Computed values

ilmenite-type zinc metatitanate [R3̄] (carriers: electrons) was studied in DFT-HSE06, where its least vertical distance from the electrons' band to the next, near its edge, in HSE06, up to 5 eV equals 0.11 eV.
Within DFT-HSE06, Ca2GeTeO7 [Imma] (carriers: both) is found to have a least vertical distance from the electrons' band to the next, near its edge, in HSE06, up to 5 eV of 2.60 eV, a hole mass in HSE06, in the lightest direction of 1.09 mₑ, a hole mass in HSE06, in the heaviest direction of 7.95 mₑ, an assured density-of-states mass of the holes in HSE06 of 3.33 mₑ, a complexity factor of the holes in HSE06 of 2.4 and an assured complexity factor of the holes in HSE06 of 2.4.
Within DFT-HSE06, Ca₄LiNaSb₂O₂ [P2/m] is found to have a least vertical distance from the electrons' band to the next, near its edge, in HSE06, up to 5 eV of 0.38 eV and a mean mass of the heavier carrier in HSE06 of 0.34 mₑ.
Within DFT-HSE06, GaBeAsTe [P3m1] is found to have a least vertical distance from the electrons' band to the next, near its edge, in HSE06, up to 5 eV of 0.46 eV.
InBiS₃ [Pnma] (carriers: electrons) was studied in DFT-HSE06, where its least vertical distance from the electrons' band to the next, near its edge, in HSE06, up to 5 eV equals 0.45 eV and its limited density-of-states mass of the electrons in HSE06 equals 0.62 mₑ.
InAsSe₃ [P3m1] was studied in DFT-HSE06, where its least vertical distance from the electrons' band to the next, near its edge, in HSE06, up to 5 eV equals 0.93 eV and its limited density-of-states mass of the electrons in HSE06 equals 0.21 mₑ.
Within DFT-HSE06, Cd₄Te₃S [R3m] (carriers: both) is found to have a least vertical distance from the electrons' band to the next, near its edge, in HSE06, up to 5 eV of 1.41 eV, a hole mass in HSE06, in the lightest direction of 0.22 mₑ, a hole mass in HSE06, in the heaviest direction of 8.45 mₑ, an assured density-of-states mass of the holes in HSE06 of 0.47 mₑ, a complexity factor of the holes in HSE06 of 1.7 and an assured complexity factor of the holes in HSE06 of 1.7.
Ba₂SiP₄ [I4̄2d] was studied in DFT-HSE06, where its least vertical distance from the electrons' band to the next, near its edge, in HSE06, up to 5 eV equals 0.40 eV and its limited density-of-states mass of the electrons in HSE06 equals 1.47 mₑ.
Within DFT-HSE06, Sr₅Sb₂O₂ [Ima2] is found to have a least vertical distance from the electrons' band to the next, near its edge, in HSE06, up to 5 eV of 0.02 eV and a mean mass of the heavier carrier in HSE06 of 0.39 mₑ.
Within DFT-HSE06, LiBaP [P63/mmc] is found to have a least vertical distance from the electrons' band to the next, near its edge, in HSE06, up to 5 eV of 0.27 eV and a limited density-of-states mass of the electrons in HSE06 of 0.48 mₑ.
indium monosulfide [C2/m] (carriers: electrons) was studied in DFT-HSE06, where its least vertical distance from the electrons' band to the next, near its edge, in HSE06, up to 5 eV equals 1.51 eV.
Within DFT-HSE06, Sn₂HfS₄ [Pnma] (carriers: electrons) is found to have a least vertical distance from the electrons' band to the next, near its edge, in HSE06, up to 5 eV of 0.00 eV and a limited density-of-states mass of the electrons in HSE06 of 1.37 mₑ.
Bi₂Pb₁₂Se₁₅ [I4/m] (carriers: electrons) was studied in DFT-HSE06, where its least vertical distance from the electrons' band to the next, near its edge, in HSE06, up to 5 eV equals 0.54 eV.
Within DFT-HSE06, germanium nitride [I4̄3d] is found to have a least vertical distance from the electrons' band to the next, near its edge, in HSE06, up to 5 eV of 1.09 eV and a limited density-of-states mass of the electrons in HSE06 of 0.24 mₑ.